Calculated properties

Formula & Symmetry & Case & Theory & Remark & Result \\
\hline
aluminum & No. 225 & Ru_Al-N_i pair, 108-site supercell, 3.45 Å apart, sharing 2 host neighbours, N beside 4 Al & PBEsol on rescaled r2SCAN geometries & not checked against measurements; may not be converged with the k-mesh & binding energy (positive if they attract) -0.026 eV \\
lithium interstitial in amorphous W$_{4}$N & - & relaxed from the largest voids, mean over sites & DFT (r2SCAN) & this method missed its lab check; a learned potential made the glass; some hops don't start from their lowest state; single hops understate the barrier to diffusion & barrier of the easiest single hop 1.51 eV; solution energy at the easiest hop's saddle (against bulk Li) 1.68 eV \\
rutile stannic oxide & - & Fe$_\text{i}$ center, in the lowest form on its migration path & DFT (r2SCAN) & the supercell may bias an open shell's anisotropy; not checked against measurements & lowest principal value of the elastic dipole (positive if it expands the crystal) (charge +3, Fermi level at the valence band top) 8.2 eV; middle principal value of the elastic dipole (positive if it expands the crystal) (charge +3, Fermi level at the valence band top) 10.3 eV; highest principal value of the elastic dipole (positive if it expands the crystal) (charge +3, Fermi level at the valence band top) 18.7 eV \\
O vacancy near the SiO$_{2}$/Si$_{0.75}$Ge$_{0.25}$(001) interface, with Si$_{0.75}$Ge$_{0.25}$ strained to Si & - & 0.3 Å into the Si0.75Ge0.25 from interface 1 & HISS & one site in one model; shallow levels aren't counted & stable charge across the gap of Si0.75Ge0.25 0.00 e \\
zinc-blende Ge$_{0.5}$Si$_{0.5}$ & - & Cu$_\text{Ge}$ center, with the pure elements as reservoirs & hybrid DFT (HSE06) & not checked against measurements & formation energy with Fermi level at valence band top (charge 0) 2.54 eV \\
amorphous HfO2 between Ti3AlC(001) electrodes & - & Ti atom (bonded to 1 H at 1.97 Å, 1 C at 2.16 Å, 1 O at 2.29 Å and 3 Al at 2.64 to 3.20 Å; bonded to the added H; in the electrode's outer plane) at interstitial H (0.9 Å outside the electrode's outer plane) in a stack & PBEsol ΔSCF on r2SCAN geometries & atoms' shifts narrowly missed their lab check; one small model of the interface; the stack's own moments are left out & core-level Ti 2p3/2 binding energy (from the Fermi level, calibrated to one measured line) 454.79 eV; core-level Ti 2p binding-energy shift (relative to the mean line inside the electrode without the defect) 0.17 eV; initial-state part of the Ti 2p shift (relative to the mean line inside the electrode without the defect) 0.29 eV; final-state (screening) part of the Ti 2p shift (relative to the mean line inside the electrode without the defect) -0.12 eV \\
zirconium disilicide & No. 63 & C49 structure, axes c < a < b, in tension along [100], other stresses relaxed & DFT (r2SCAN) & past the first instability in r2SCAN & transverse strain (along [010], at 10% tensile strain) -2.6 %; transverse strain (along [010], at 12.5% tensile strain) -3.2 %; transverse strain (along [010], at 15% tensile strain) -3.8 %; transverse strain (along [010], at 17.5% tensile strain) -4.4 %; transverse strain (along [010], at 20% tensile strain) -5.3 %; transverse strain (along [010], at 22.5% tensile strain) -6.5 % \\
amorphous In-Ga-Zn oxide (In:Ga:Zn = 1:3:6) & - & Ga atom (bonded to 4 O; 3.50 Å from the defect) at interstitial H (charge -1; as H on metal; nearest metals Zn at 1.6 Å, Zn at 1.9 Å, Zn at 2.7 Å, Ga at 2.9 Å and Zn at 3.3 Å) & LAK on r2SCAN geometries & such values missed their lab check; a learned potential made the glass; usually not the lowest form at this charge; includes a lasting rearrangement of the glass & quadrupole coupling C_Q of ⁷¹Ga 16.9 MHz \\
one added water molecule (whole or as two hydroxyls) in amorphous In-Zn oxide (In:Zn = 2:1) & - & Fermi level at the conduction band minimum, against water vapour & DFT (r2SCAN) & a learned potential made the glass; not checked against measurements, and a related check on crystals missed; without dispersion & standard deviation over sites beside voids of the formation energy (charge 0, as two hydroxyls) 0.51 eV; standard deviation over sites beside voids of the formation energy (charge 0, as a whole molecule) 0.30 eV \\
monoclinic zirconium oxide & - & Ti$_\text{Zr}$–F$_\text{O}$ complex, charge -1, spin 1, on the O site with 3 Zr at a mean 2.09 Å, about C1 symmetry, nucleus: Zr with 7 O at 2.09 to 2.27 Å, 3.28 Å from the atom with the most spin & PBEsol on HSE06 geometries & hardly checked against measurements for such a metal; the isotropic part lacks core polarization & axial ⁹¹Zr hyperfine coupling b (A∥ = a + 2b) -0.99 MHz \\
clean (001) facet of m-WO$_{3}$ & - & etch step CH2F2(g) → CH2F (on 1 O) + F (on 1 W) (CH2F2 breaking its C-F bond), 1.08 nm² cell & transition-state theory on ωB97M-V//r2SCAN+rVV10 & not checked against measurements & log10 of the rate of crossing the barrier in s⁻¹ (from the gas at 1 Torr, per free site, 25 °C) -16.4; log10 of the rate of crossing the barrier in s⁻¹ (from the gas at 1 Torr, per free site, 250 °C) -9.0; log10 of the rate of crossing the barrier in s⁻¹ (from the gas at 1 Torr, per free site, 600 °C) -4.9; log10 of the rate constant of crossing the barrier in s⁻¹ (from the adsorbed state, 25 °C) -14.6; log10 of the rate constant of crossing the barrier in s⁻¹ (from the adsorbed state, 250 °C) -3.3; log10 of the rate constant of crossing the barrier in s⁻¹ (from the adsorbed state, 600 °C) 2.7 \\
intermediate of the gas-phase ligand exchange Rh(acac)(cod) + BCl3 → Rh(cod)Cl + BCl2OC(CH3)(CHC(CH3)(O)) & - & singlet, with both the old and the new bonds; acac: acetylacetonate, cod: 1,5-cyclooctadiene & r2SCAN-D4//ωB97X-D3(BJ) & not checked against measurements & enthalpy at 298 K relative to the separated reactants -50.5 kJ/mol \\
Ru at the grain boundary of a Σ3 (110) twist bicrystal of bcc Mo & - & 1.19 solute atoms per nm² & DFT (r2SCAN) & this method missed its lab check & segregation energy from its most stable site in bulk Mo (negative if bound) (most stable site) -0.42 eV \\
monoclinic hafnium dioxide & No. 14 & v$_\text{Hf}$–W$_\text{Hf}$ complex, charge -1, spin 1/2, about C1 symmetry, nucleus: Hf with 7 O at 2.05 to 2.21 Å, 2.11 Å from the atom with the most spin & hybrid DFT (HSE06) & this charge is never the stable one; the isotropic part lacks core polarization & isotropic ¹⁷⁷Hf hyperfine coupling a -25.4 MHz; axial ¹⁷⁷Hf hyperfine coupling b (A∥ = a + 2b) -0.63 MHz \\
polar tetragonal (P4mm) PbTiO$_{3}$(001) slab between the (001) faces of two short-circuited aluminum electrodes & - & 16 cation planes thick, ending in TiO2 below and PbO above, fcc Al strained to fit the film, abrupt single-domain model, polarized away from the top interface, at the interface that the polarization points toward & r2SCAN+rVV10 & not checked against measurements; an electrode reconstructed & areal density of contacts from the film's O to the electrode's Al 13.3 per nm²; shortest length of contacts from the film's O to the electrode's Al 1.97 Å; mean length of contacts from the film's O to the electrode's Al 1.98 Å; areal density of contacts from the film's Ti to the electrode's Al 26.6 per nm²; shortest length of contacts from the film's Ti to the electrode's Al 2.77 Å; mean length of contacts from the film's Ti to the electrode's Al 2.78 Å \\
a 2-atom Rh cluster on α-cristobalite SiO2(101) with 4.9 NH2 per nm² & - & lowest flat-lying form & r2SCAN+rVV10 & may include a change of the surface itself; an atom lies within the surface; the surface is metastable, as it has a lower form & shortest Rh-Rh distance within the cluster 2.59 Å; shortest distance to a surface N atom 2.04 Å; net Bader charge on the cluster -0.23 e; net Hirshfeld spin moment on the cluster 0.0 μB; adhesion energy against the free cluster frozen in this shape (positive if bound) 3.57 eV \\
gaseous NbHEt4⁻ & - & doublet, anion of: tetraethylhydridoniobium & ωB97X-D3(BJ) & - & Hirshfeld charge on the Nb atom 0.58 e; Hirshfeld charge on the lone H on the central Nb -0.16 e; least positive Hirshfeld charge on one ethyl ligand -0.38 e; most positive Hirshfeld charge on one ethyl ligand -0.29 e; Hirshfeld spin population on the Nb atom 0.82; Hirshfeld spin population on the lone H on the central Nb -0.01 \\
rutile germanium oxide & - & F$_\text{O}$ center, charge +1 & r2SCAN + T-matrix & not checked against measurements; the defect's scattering is probably a little low; a charged defect's resonance can depend on the cell's size & lowest resonant phonon-scattering frequency (sharp or broad, from the scattering phase shifts) 8.6 THz \\
B/P co-doped amorphous silica (3 B and 2 P per 14 Si, Si$_{28}$B$_{6}$P$_{4}$O$_{75}$ supercell) & - & reaction B-O + HBr → B-Br + H-O of one molecule with one B-O bond, at one 1.36 Å bond picked as typical, with the attacked B bonded to 3 O, and the leaving O to 1 B and 1 Si at an angle of 137° to the bond, before the molecule comes & r2SCAN+rVV10 & the glass is a bond-switching model & Bader charge of the attacked B 2.44 e; Bader charge of the leaving O -1.62 e \\
amorphous ternary oxide containing indium and zinc in a mole ratio of 1 to 5 & - & O atom (bonded to 1 In and 3 Zn at 1.96 to 2.16 Å), defect-free, quenched sample 3 & LAK on r2SCAN geometries & such values missed their lab check; a learned potential made the glass & quadrupole coupling C_Q of ¹⁷O -2.15 MHz \\
single Sn adatom on the uncovered wurtzite ZnO(10$\bar{1}$0) surface & - & - & DFT (PBEsol) & the same calculation in r2SCAN+rVV10 missed its lab check on metal adatoms; the adatom is metastable, as it's lower once it enters or rearranges the surface & adsorption energy from the free atom (negative if bound) -2.672 eV \\
aqueous wet-etch step cleaving the Ti-N bond of Ti(OH)$_{3}$-NHTi(OH)$_{3}$ with HO$_{2}$⁻ as an intact O-O-bonded species, Ti(OH)$_{3}$-NHTi(OH)$_{3}$ representing the oxidised surface of Ti nitride & - & 3 further explicit waters, etchant at 1 mol/L, a path on which the metal first binds the new group & ωB97M-V/SMD//B3LYP-D4 & this method missed its lab check; includes the metal's uptake of water; the metal may hold too few waters; forms with a further bridge, which can be much lower, were left out & electronic energy of the reactant complex relative to the separated reactants -159.2 kJ/mol; electronic energy of the first transition state relative to the separated reactants (Ti-O forms) -136.2 kJ/mol; electronic energy of the first intermediate relative to the separated reactants (with the bond whole and a new group other than water on the metal) -148.9 kJ/mol; electronic energy of the second transition state relative to the separated reactants (H transfer) -145.9 kJ/mol; electronic energy of the second intermediate relative to the separated reactants (with the bond whole and a new group other than water on the metal) -159.9 kJ/mol; electronic energy of the third transition state relative to the separated reactants (H transfer) -153.9 kJ/mol \\
gas-phase reaction of IrH(PF$_{3}$)$_{3}$ with CH$_{3}$CH$_{2}$I giving the oxidative-addition product IrH(C$_{2}$H$_{5}$)I(PF$_{3}$)$_{3}$ & - & - & PBE0-D3(BJ)//ωB97X-D3(BJ) & the same calculation in ωB97M-V missed its lab check on transition metals' reaction enthalpies & reaction enthalpy at 298 K -137.8 kJ/mol \\
ZB gallium(III) arsenide & - & Si$_\text{As}$–O$_\text{As}$ complex, in its lowest form at each charge & hybrid DFT (HSE06) & - & lowest principal value of the elastic dipole (positive if it expands the crystal) (charge 0) -10.8 eV; middle principal value of the elastic dipole (positive if it expands the crystal) (charge 0) -10.7 eV; highest principal value of the elastic dipole (positive if it expands the crystal) (charge 0) 0.2 eV \\